monoclinic hafnium oxide in P2$_1$/c, no. 14, H interstitial neighboring a Sr-on-Hf substitution, spin magnetic moments of 0 and 1 μB in charge states +1 and 0, respectively
functional: DFT-HSE06
remark: one charge is never the lowest (negative U)
generalized coordinate change ΔQ, charge states +1/0: 5.24 amu^½ Å
ΔR$_{max}$ between charge states +1 and 0: 0.55 Å

H interstitial near the interfaces of HfO$_2$ on SiO$_2$ on Si(001), 6.5 Å from interface 1 into the Si, upper Si(001)–SiO$_2$ interface, q = +1: bonded to 2 Si, q = -1: bonded to 1 Si
functional: DFT-HSE06
remark: one site in one model; its depth differs with its charge; this method missed its lab check; includes rebonding
offset ΔQ of the potential energy minima in the configuration coordinate diagram, +1/-1: 5.0 amu^½ Å

an O vacancy near the interface of amorphous HfO2 on amorphous InGaZnO4, 1.4 Å into the amorphous InGaZnO4 from interface 1, at a site bonded to 1 Ga + 2 Zn
functional: DFT-HSE06
remark: one site in one model; one charge is only metastable; the glass itself may hold the carrier; includes a wider rearrangement of the stack; the carrier is trapped on other atoms nearby; not converged with the cell's size; a lower structure may be missing; this method missed its lab check; includes rebonding
offset ΔQ of the potential energy minima in the configuration coordinate diagram, +2/0: 28.0 amu^½ Å

β-silicon nitride, Sb-on-N substitution, 3-fold Si-coordinated N site, mean distance 1.74 Å, total magnetic moment 0 μB for q = -2 and 1 μB for q = -3
functional: DFT-r2SCAN
remark: it has rearranged away from the named sites; one charge is never the lowest (negative U)
generalized coordinate change ΔQ, charge states -2/-3: 4.18 amu^½ Å
ΔR$_{max}$ between charge states -2 and -3: 0.33 Å

wurtzite gallium nitride, Hg-on-Ga substitution, spin magnetic moments of 1 and 0 μB in charge states 0 and -1, respectively
functional: DFT-HSE06
generalized coordinate change ΔQ, charge states 0/-1: 1.76 amu^½ Å
ΔR$_{max}$ between charge states 0 and -1: 0.10 Å

zinc blende SiGe, missing Si atom neighboring a C-on-Si substitution, chemically ordered alloy, total spin moment of 1 μ_B in the +1 charge state and 0 μ_B in the 0 charge state
functional: HISS
remark: the same atoms are lower as another defect; the spin is unsure; may be a broken-symmetry spin state
generalized coordinate change ΔQ, charge states +1/0: 1.93 amu^½ Å
ΔR$_{max}$ between charge states +1 and 0: 0.13 Å

quartz (silica) in P3$_2$21, no. 154, F-on-O substitution, net magnetization 1 μB (q = 0), 0 μB (q = -1), metastable geometry for q = -1
functional: DFT-HSE06
remark: one charge is never the lowest (negative U)
generalized coordinate change ΔQ, charge states 0/-1: 2.81 amu^½ Å
ΔR$_{max}$ between charge states 0 and -1: 0.29 Å

hexagonal lanthanum oxide in P$\bar{3}$m1, no. 164, H interstitial, net magnetization 1 μB (q = 0), 0 μB (q = -1), metastable geometry for q = 0
functional: DD-r2SCAN
remark: one charge is never the lowest (negative U)
generalized coordinate change ΔQ, charge states 0/-1: 3.36 amu^½ Å
ΔR$_{max}$ between charge states 0 and -1: 0.10 Å